Simulation summary

At the ωB97X-V level, the product-side complex on the gas-phase ligand-exchange pathway from WH$_{2}$Cl$_{4}$ + SiH$_{4}$ to WH$_{3}$Cl$_{3}$ + SiH$_{3}$Cl (spin singlet) shows a q$_{Hirshfeld}$ (first reactant fragment) of -0.09 e.